[PET-MAD, on structures that it relaxed and DFT didn't] L12 Ni₃Fe, (111) slab (remark: on (111), next to Fe): barrier to splitting adsorbed H2 by a learned potential, which relaxed the structures = 0.00 eV, transition-state energy for splitting H2 by a learned potential, which relaxed the structures = -0.85 eV